Q: What does r2SCAN+U give for Sr2InMoO6 (P21/c)?
A: The mean Bader charge (Sr) is 1.63 e, the mean Bader charge (In) is 1.98 e, the mean Bader charge (Mo) is 2.65 e and the mean Bader charge (O) is -1.31 e.

Task: estimate the r2SCAN result for Al3CuY3Ge2 (P-62m).
Answer: states at the Fermi level 0.37 per eV per atom